Computed values

Q: What does detailed balance with unit sticking on rev-vdW-DF2 give for CH3C(CH2)NH2 surface species on a NiSi2(111) slab with silicon termination (remark: this method missed its lab check on binding energies)?
A: The log10 of the desorption rate constant in s⁻¹ at 200 °C is 5.7, the log10 of the desorption rate constant in s⁻¹ at 300 °C is 7.7 and the log10 of the desorption rate constant in s⁻¹ at 400 °C is 9.0.

Q: What does detailed balance with unit sticking on r2SCAN+rVV10//rev-vdW-DF2 give for HCl on Ir(111) (remark: the same calculation in rev-vdW-DF2 missed its lab check on binding energies)?
A: The log10 of the desorption rate constant in s⁻¹ at 200 °C is 10.0, the log10 of the desorption rate constant in s⁻¹ at 300 °C is 10.6 and the log10 of the desorption rate constant in s⁻¹ at 400 °C is 11.0.

Task: estimate the detailed balance with unit sticking on r2SCAN+rVV10//rev-vdW-DF2 result for CH2NH adsorbed on Si-terminated C49-TiSi2(021) (axes a < c < b) (remark: the same calculation in rev-vdW-DF2 missed its lab check on binding energies; the surface itself rearranges).
Answer: log10 of the desorption rate constant in s⁻¹ at 200 °C -3.9, log10 of the desorption rate constant in s⁻¹ at 300 °C -0.1 and log10 of the desorption rate constant in s⁻¹ at 400 °C 2.5

Q: What does detailed balance with unit sticking on rev-vdW-DF2 give for MoF3 on Mo(111) (remark: this method missed its lab check on binding energies)?
A: The log10 of the desorption rate constant in s⁻¹ at 200 °C is -46.6, the log10 of the desorption rate constant in s⁻¹ at 300 °C is -35.3 and the log10 of the desorption rate constant in s⁻¹ at 400 °C is -27.4.